First-principles data

LAK on r2SCAN geometries gives a Ga atom (neighbours O at 1.88, 1.88 and 1.90 Å; H at 1.57 Å; nearest metal In at 2.98 Å; 1.57 Å from the defect) at an O vacancy holding one H (charge +1; as H on metal; the missing O was bonded to 3 In and 1 Ga; nearest metals Ga at 1.8 Å, In at 2.4 Å, In at 2.5 Å, In at 2.5 Å and Ga at 3.6 Å) in a-InGaZnO (In:Ga:Zn = 2:1:2) (remark: such values missed their lab check; a learned potential made the glass) a C_Q (e²qQ/h) of ⁷¹Ga of -17.1 MHz and an asymmetry ηQ of the quadrupole coupling tensor of 0.48.
r2SCAN+rVV10 predicts that a slab model of the orthorhombic Pca21 HfO₂ (011) surface (free-standing, 8 cation layers) (polar along c, each face carrying 1 HCl per 37 Å² surface cell) (remark: not checked against measurements; it may have no barrier to the lower form; only metastable) has a distance between cation planes 7 and 8, counting from the positively polarised side of 1.581 Å.
ωB97M-V/C-PCM//B3LYP-D4 predicts that the aqueous cleavage of the Si-O bond of Si(OH)2-O in the ring Si(OH)2O(SiH2O)3 (a cluster model of SiO2) by H3PO4 (3 additional explicit water molecules, 1 M etchant, associative mechanism) (remark: this method missed its lab check) has a Gibbs free energy of association of the separated reactants into the reactant complex at 25 °C of 29.4 kJ/mol, a Gibbs energy of activation Δ‡G for TS1 measured from the isolated reactants (formation of the Si-O bond, 25 °C) of 50.6 kJ/mol, a relative Gibbs energy of intermediate 1 (adduct, 25 °C, separated reactants = 0) of 43.5 kJ/mol, a ΔG(separated reactants → TS2) at 25 °C (H transfer) of 77.1 kJ/mol, a G_rel of intermediate 2 (adduct, 25 °C, reference: reactants at infinite separation) of 63.6 kJ/mol and a relative Gibbs energy of the post-reaction complex (25 °C, separated reactants as zero) of 27.6 kJ/mol.
HSE gives B on Ga's site next to a vacancy of Ga in wurtzite GaN (space group P63mc) (charge 0, spin 3/2, about C1 symmetry, nucleus: B with 4 N at 1.60 to 1.66 Å, part of the defect, 1.6 Å from the atom with the most spin) (remark: in a test radical the isotropic part was over 25% off the all-electron value) a smallest-magnitude principal value of the ¹¹B hyperfine tensor of -5.68 MHz, a middle ¹¹B hyperfine tensor eigenvalue (ordered by magnitude) of -8.24 MHz, a ¹¹B principal hyperfine component Azz (largest in magnitude) of -8.82 MHz and a part of the ¹¹B hyperfine constant a_iso due to core-electron spin polarization of 0.72 MHz.
r2SCAN+rVV10 gives a free-standing (001) film of 4 cation layers cut from monoclinic (P21/c) Hf0.5Zr0.5O2 (Hf and Zr in alternate planes, with 2 × (O replaced by 2 F) on each face per 27 Å² cell) (remark: not checked against measurements) an interlayer separation Δz between cation planes 1 and 2 (plane 1 on the higher-vacuum-level side) of 2.640 Å, an interlayer separation Δz between cation planes 2 and 3 (plane 1 on the higher-vacuum-level side) of 2.603 Å and an interlayer separation Δz between cation planes 3 and 4 (plane 1 on the higher-vacuum-level side) of 2.644 Å.
ωB97M-V//PBE0-D3(BJ) predicts that the gas-phase reaction [BH2(NH2)]2 → 2 BH2(NH2) (remark: not checked against measurements) has a 298 K dissociation enthalpy of 65.0 kJ/mol, a ΔGr at 298 K and 1 bar of 11 kJ/mol, a ΔGr at 500 K and 1 bar of -27 kJ/mol and a ΔGr at 700 K and 1 bar of -65 kJ/mol.
PBE0-D3(BJ) on r2SCAN+rVV10 geometries gives the reaction Si-C + H2O → Si-OH + H-C of one molecule with one Si-C bond in amorphous SiBCN with 8% H (modelled as Si28B24N54C8H10) (at one 1.81 Å bond picked as typical, with the attacked Si bonded to 2 N and 2 C, and the leaving C to 2 B and 2 Si at angles of 81°, 104° and 132° to the bond) (remark: barely checked against measurements; the glass is a bond-switching model; other bonds change too; this glass's gap and easiest reactions may be those of defects; probably about 0.2 eV too low, to judge by coupled cluster on molecules; the attacked bond doesn't fully break) a barrier height ΔE‡ relative to the infinitely separated molecule and glass of 2.29 eV and a barrier height from the molecule's lowest-energy configuration adjacent to the bond of 2.99 eV.
r²SCAN predicts that polar orthorhombic Hf₀.₅Zr₀.₅O₂ (space group Pca2₁) (biaxially strained (+2%) (101) film, one Hf₁₆Zr₁₆O₆₄ special quasi-random supercell, monodomain state, direction 1 the long axis and direction 3 the polar axis, with P measured from fluorite) (remark: not checked against measurements) has an elastic stiffness C44 of 82 GPa, an elastic stiffness C55 of 64 GPa and an elastic stiffness C66 of 109 GPa.
In experiments on Si (Fd-3m), the defect level above the valence band is 0.76 eV (for Ni, acceptor, second of two levels) and the defect level below the conduction band is 0.07 eV (for Ni, substitutional, double acceptor (-/2-), activation enthalpy, DLTS). HSE gives nickel at a substitutional site in diamond cubic Si (net spin moment: 1 μB for charge -1, 2 μB for charge -2) (remark: the spin is unsure) a charge-state transition level (-1/-2) referenced to the VBM of 1.01 eV and a charge-state transition level (-1/-2) under the CBM of 0.13 eV.
PBE0-D3(BJ)//ωB97X-D3(BJ) predicts that the reactant complex of the gas-phase abstraction Rh(cod)Cp + OH → Rh(cyclo[CH2CH2CHCHCH2CHCHCH])Cp + H2O (doublet; cod: 1,5-cyclooctadiene) (remark: not checked against measurements) has a H − H(separated reactants) at 298 K of -58.0 kJ/mol.
rev-vdW-DF2 with HSE06 band edges predicts that Zn on Al's site in CuAu-ordered GaAlAs2 (space group P-4m2) (an ordered alloy, with the pure elements as reservoirs) (remark: not checked against measurements) has a defect formation energy at mid-gap of 0.68 eV and a favoured charge state with the Fermi energy at the middle of the band gap of -1 e.
ωB97M-V/SMD//B3LYP-D4 predicts that the aqueous cleavage of the Ti-N bond of Ti(NH2)3-NHTi(NH2)3 (a cluster model of a nitrogen-rich nitride of Ti) by H2O2 (keeping its O-O bond) (3 extra explicit H2O, [etchant] = 1 M, incoming ligand coordinates to the metal first) (remark: this method missed its lab check; the change with temperature is unreliable; another path, with a much lower barrier, may be taken instead; the metal has fewer neighbors than in many solids, so may react far more easily than its film; the metal may hold too few waters; ωB97M-V's barriers on metals are below measured ones; forms with a further bridge, which can be much lower, were left out) has a Gibbs free energy barrier at 80 °C (largest rise from the reactants or any preceding minimum) of 36.9 kJ/mol and a log10 of the per-bond transition state theory rate in s⁻¹ at 80 °C in 1 M etchant of 7.4.